Ag2Al2SSe3 (space group C2); HSE06; mean Se–neighbor distance (4 nearest neighbors) 2.537 Å
Cu2Ga2Se3S (space group C2); r2SCAN; mean Se–neighbor distance (4 nearest neighbors) 2.422 Å; mean S–neighbor distance (4 nearest neighbors) 2.295 Å
Zn3CdO2Se2 (space group C2); r2SCAN; mean Se–neighbor distance (4 nearest neighbors) 2.500 Å
CdZn3Se3Te (space group Cm); HSE06; mean Se–neighbor distance (4 nearest neighbors) 2.536 Å
ordered ZnTe0.25Se0.75 (space group Cm); PBEsol; mean Se–neighbor distance (4 nearest neighbors) 2.469 Å; mean Te–neighbor distance (4 nearest neighbors) 2.617 Å
In2LuAlSe2S4 (space group P1); r2SCAN; mean Se–neighbor distance (4 nearest neighbors) 2.703 Å
Mg4Cd2TeSe5 (space group P1); r2SCAN; mean Se–neighbor distance (4 nearest neighbors) 2.612 Å
LiAg2NbSe2S2 (space group P2); HSE06; mean Se–neighbor distance (4 nearest neighbors) 2.594 Å; mean S–neighbor distance (4 nearest neighbors) 2.472 Å
Zn7Se4S2Te (space group Cm); HSE06; mean Se–neighbor distance (4 nearest neighbors) 2.471 Å; mean S–neighbor distance (4 nearest neighbors) 2.374 Å
Y4Se3SCl4 (space group Fmm2); HSE06+D3; mean Se–neighbor distance (4 nearest neighbors) 2.835 Å
MgSbSeSI (space group C2/m); r2SCAN; mean Se–neighbor distance (4 nearest neighbors) 2.853 Å; mean S–neighbor distance (4 nearest neighbors) 2.641 Å
Cu2ZnGeSeS3 (space group Cm); r2SCAN; mean Se–neighbor distance (4 nearest neighbors) 2.417 Å; mean S–neighbor distance (4 nearest neighbors) 2.294 Å